WNi2 (Immm) / DFT (PBEsol) / density of states within about 0.2 eV of the Fermi energy 0.600 states/eV per atom / ⟨vF⟩ 4.156 10⁵ m/s / G_VRH 115.5 GPa / Hill Young's modulus EH 304.6 GPa / ν_VRH 0.318 / isotropic aggregate VP 5.587 km/s
ZnZrRuRh (F-43m) / WC / density of states within about 0.2 eV of the Fermi energy 0.719 states/eV per atom / ⟨vF⟩ 3.999 10⁵ m/s
Si3C (P-4m2), (001) in-plane biaxial strain of +0.8% / M06-SX / density of states within about 0.2 eV of the Fermi energy 0.036 states/eV per atom
Lu2FeZnO6 (R-3) / r2SCAN meta-GGA / density of states within about 0.2 eV of the Fermi energy 0.183 states/eV per atom / spin polarization ratio near the Fermi energy 100 % / maximum local spin moment 3.446 μB
Nb2Ru2CN (Imm2) / DFT (PBEsol) / density of states within about 0.2 eV of the Fermi energy 0.772 states/eV per atom / direction-averaged Drude plasma frequency 3.212 eV / ρ × λ (directional average) 11.73 10⁻¹⁶ Ω m²
1T-palladium diselenide (P-3m1) / BEEF-vdW / density of states within about 0.2 eV of the Fermi energy 0.433 states/eV per atom / ⟨vF⟩ 5.047 10⁵ m/s
MoPt3 (P4/mmm) / DFT (PBEsol) / density of states within about 0.2 eV of the Fermi energy 0.700 states/eV per atom / ⟨vF⟩ 5.844 10⁵ m/s / G_VRH 121.2 GPa / Hill Young's modulus EH 319.4 GPa / single-crystal elastic constant C11 523.2 GPa / single-crystal elastic constant C12 136.7 GPa
Y2PdGe (Amm2) / r2SCAN meta-GGA / density of states within about 0.2 eV of the Fermi energy 0.439 states/eV per atom / ⟨vF⟩ 3.810 10⁵ m/s
YFe2P2 (I4/mmm), same cell size and shape as YRu2P2 / r2SCAN meta-GGA / density of states within about 0.2 eV of the Fermi energy 0.449 states/eV per atom
Ni2AuSn2 (P3m1), under 3 GPa pressure / r2SCAN+SOC / density of states within about 0.2 eV of the Fermi energy 0.374 states/eV per atom
Ta3N2 (R-3c) / vdW-DF3-opt2 / density of states within about 0.2 eV of the Fermi energy 0.463 states/eV per atom
YRh2Ga3 (P6/mmm) / DFT (PBEsol) / density of states within about 0.2 eV of the Fermi energy 0.562 states/eV per atom / G_VRH 56.76 GPa / Hill Young's modulus EH 150.2 GPa / single-crystal elastic constant C11 194.6 GPa / single-crystal elastic constant C12 96.49 GPa / single-crystal elastic constant C13 105.8 GPa
Ru2CuAl3 (Cmmm), at 2.5 GPa / r2SCAN+SOC / density of states within about 0.2 eV of the Fermi energy 0.293 states/eV per atom
In3AlPSb3 (P3m1), same cell size and shape as In3AlPAs3 / r2SCAN meta-GGA / density of states within about 0.2 eV of the Fermi energy 0.054 states/eV per atom
SnPbGe2 (Pmc21) / r2SCAN+rVV10 / density of states within about 0.2 eV of the Fermi energy 0.066 states/eV per atom
lanthanum trialuminide (Pm-3m) / WC (remark: doubtful) / density of states within about 0.2 eV of the Fermi energy 0.490 states/eV per atom / ⟨vF⟩ 5.630 10⁵ m/s
RbSrMgIn (F-43m) / HSE06 hybrid DFT / density of states within about 0.2 eV of the Fermi energy 0.804 states/eV per atom / ⟨vF⟩ 5.135 10⁵ m/s
Ir2Cu2Pd (R-3m) / r2SCAN meta-GGA / density of states within about 0.2 eV of the Fermi energy 0.727 states/eV per atom
NiCu2 (I4/mmm), -1.6% [110] uniaxial strain / r2SCAN meta-GGA / density of states within about 0.2 eV of the Fermi energy 0.593 states/eV per atom / ⟨vF⟩ 5.009 10⁵ m/s / E(ε) − E(0) 0.742 meV/atom / uniaxial stress (+ tensile, − compressive) -1.423 GPa
Sc3GeO (Pm-3m), same cell size and shape as Sc3SnO / HISS / density of states within about 0.2 eV of the Fermi energy 0.895 states/eV per atom
Zr3C2N (I4/mmm) / HSE06 hybrid DFT / density of states within about 0.2 eV of the Fermi energy 0.174 states/eV per atom / G_VRH 196.4 GPa / Hill Young's modulus EH 467.4 GPa / single-crystal elastic constant C11 508.0 GPa / single-crystal elastic constant C12 132.0 GPa / single-crystal elastic constant C13 112.9 GPa
YAu2Zn3 (P6/mmm) / BLYP / density of states within about 0.2 eV of the Fermi energy 0.457 states/eV per atom
Y3GaO (Pm-3m) / DFT-LDA / density of states within about 0.2 eV of the Fermi energy 0.469 states/eV per atom
SrPd2GeP (I4mm) / SCAN / density of states within about 0.2 eV of the Fermi energy 0.434 states/eV per atom
Ti3W (Immm) / DFT (PBEsol) / density of states within about 0.2 eV of the Fermi energy 1.436 states/eV per atom / ⟨vF⟩ 2.712 10⁵ m/s / direction-averaged Drude plasma frequency 4.664 eV / ρ × λ (directional average) 7.426 10⁻¹⁶ Ω m²
Mg2V2Zr (I4/mmm) / DFT (PBEsol) (remark: not the ground state; doubtful) / density of states within about 0.2 eV of the Fermi energy 1.098 states/eV per atom / single-crystal elastic constant C11 155.0 GPa / single-crystal elastic constant C12 47.20 GPa / single-crystal elastic constant C13 47.34 GPa / single-crystal elastic constant C33 155.2 GPa / single-crystal elastic constant C44 36.10 GPa
Mo4W5 (P-3m1), same cell size and shape as Ta4W5 / r2SCAN+SOC / density of states within about 0.2 eV of the Fermi energy 0.480 states/eV per atom
Y2CrN (R-3m), (0001) in-plane biaxial strain of -1.5% / HSE12s / density of states within about 0.2 eV of the Fermi energy 0.373 states/eV per atom / spin polarization ratio near the Fermi energy 17.31 % / maximum local spin moment 4.475 μB / E(ε) − E(0) 5.907 meV/atom / ⟨σ∥⟩ (tension positive) -2.967 GPa
TiCu (Pmma) / r2SCAN meta-GGA (remark: doubtful: it relaxed to a cell whose proportions differ from the given one's by over 8%) / density of states within about 0.2 eV of the Fermi energy 0.719 states/eV per atom / ⟨vF⟩ 2.935 10⁵ m/s / spin polarization ratio near the Fermi energy 20.98 % / maximum local spin moment 0.647 μB
Ti2Bi (I4/mmm), +3% biaxial strain in the (100) plane / DFT-LDA / density of states within about 0.2 eV of the Fermi energy 0.982 states/eV per atom / E(ε) − E(0) 10.67 meV/atom / ⟨σ∥⟩ (tension positive) 3.308 GPa
TiTa2N (P4/nmm) / WC / density of states within about 0.2 eV of the Fermi energy 0.605 states/eV per atom
Pt3Pd (Cmmm), same cell size and shape as Pt3Cu / HISS+SOC / density of states within about 0.2 eV of the Fermi energy 1.047 states/eV per atom / ⟨vF⟩ 4.072 10⁵ m/s